DFT results

## C [Fd3̄m, No. 227], C-C pair (Cᵢ–Cᵢ), defect charge 0, C1 point symmetry
RPBE at r2SCAN's lattice results
remark: the defect has a further local mode, which wasn't calculated
carbon–carbon bond distance (shortest in the defect centre): 1.292 Å
bond length C–C, 4th shortest at the defect: 1.383 Å

## α-Al2O3 [R-3c], C on Al's site next to C on Al's site, charge -2, Ci symmetry
RPBE at r2SCAN's lattice results
carbon–carbon bond distance in the defect centre: 1.312 Å